Crystal & System & Functional & Remark & Result \\
\hline
clean β-Ga$_2$O$_3$(010) surface & surface Ga atom (bonded to 3 O, and to F of the adsorbate; 0.3 Å below the adsorbate-free surface's top heavy atom; one of 2 alike) beside reacted SiF4 (split into F3Si (on Ga and O) and F (on Ga)), coverage 0.73 per nm² & r²SCAN ΔSCF on r²SCAN+rVV10 geometries & its lab check passed, but had no case like this; the surface is metastable, as it has a lower form; other products may be lower & Ga 2p3/2 binding energy shift relative to the substrate peak 0.50 eV; Ga 2p3/2 BE shift from the substrate line (initial-state part only) 0.42 eV; Ga 2p3/2 final-state shift vs. the substrate line 0.08 eV \\
α-cristobalite SiO$_2$(101) surface with 4.9 OCH$_3$ groups per nm² & Ga atom (in C2H6Ga; bonded to 2 C, and to O of the surface) of reacted GaMe3 (split into C2H6Ga (on O) and C2H6 (with CH3 from the slab, with no bond to the surface)), coverage 0.61 per nm² & HSE06 ΔSCF on r²SCAN+rVV10 geometries & not checked against measurements; other products may be lower & ΔE$_B$(Ga 2p3/2) with Ga bonded to 3 C in gas-phase GaMe3 as zero -1.22 eV \\
bare Cu$_2$O(111) surface & Ga atom (in C2H6Ga; bonded to 2 C, and to 2 O of the surface) of reacted GaMe3 (split into C2H6Ga (on O) and CH3O (with O from the slab, with no bond to the surface)), coverage 0.81 per nm² & PBEsol ΔSCF on r²SCAN+rVV10 geometries & not checked against measurements; another termination may be more stable; the surface is metastable, as it has a lower form; includes a rearrangement of the slab; other products may be lower & ΔE$_B$(Ga 2p3/2) with Ga bonded to 3 C in gas-phase GaMe3 as zero -1.21 eV \\